Calculated properties

hexagonal GaN, N-on-Ga antisite defect, charge +1, spin 1/2, about C3v symmetry, nucleus: Ga with 4 N at 1.87 to 1.96 Å, 3.51 Å from the atom with the most spin, mean of 3 alike; DD-PBE0 on HSE06 geometries; nuclear quadrupole coupling constant (NQCC) of gallium-69 -20.3 MHz; net unpaired spin inside the atomic Voronoi polyhedron 0.002 electrons
initially bare Si(100), with buckled dimers (p(2×2)), then modified (added HBr: 0.8 per nm²), recoil ejection of Br from the surface, kick along the outward normal to the Br atom, which has 1 Br-Si bond to the surface and is outermost, 1.18 nm² cell at 0 K, one trajectory after a recoil of 4.988 eV; r²SCAN molecular dynamics; potential energy gain after 16.19 fs 0.77 eV; potential energy gain after 33.79 fs 1.71 eV; potential energy gain after 53.59 fs 2.60 eV; potential energy gain after 77.79 fs 3.33 eV; potential energy gain after 106.39 fs 3.75 eV; potential energy gain after 141.59 fs 4.01 eV
reduced-density amorphous InGaZnO4 (ρ = 4.75 g cm⁻³), Ga atom (bonded to 4 O; 3.56 Å from the defect) at interstitial H (charge +1; as a hydroxyl; nearest metals Ga at 2.4 Å, In at 2.7 Å, Zn at 2.9 Å, In at 2.9 Å and Zn at 3.2 Å); HSE06 on r²SCAN geometries (remark: such values missed their lab check; a learned potential made the glass); NQCC C_Q for Ga-71 15.1 MHz
amorphous In-Ga-Zn-O (In:Ga:Zn = 3:1:2), O atom (bonded to 1 In, 1 Ga and 1 Zn; 2.87 Å from the defect) at an O vacancy holding one H (charge +1; as H on metal; the missing O was bonded to 1 In and 3 Zn; nearest metals Zn at 2.0 Å, In at 2.1 Å, Zn at 2.4 Å, Zn at 2.5 Å and Zn at 3.4 Å); HSE06 on r²SCAN geometries (remark: such values missed their lab check; a learned potential made the glass); electric quadrupole coupling constant C_Q of the O-17 nucleus 5.58 MHz